DFT results

Formula  Case  Method  Remark  Minimum Pt–Pt interatomic distance [Å]  Minimum Pt–Al interatomic distance [Å]  Minimum Al–Al interatomic distance [Å]
amorphous-phase PtAl₂  quenched from the melt  DFT (PBEsol)  a learned potential made the glass  2.71  2.36  2.54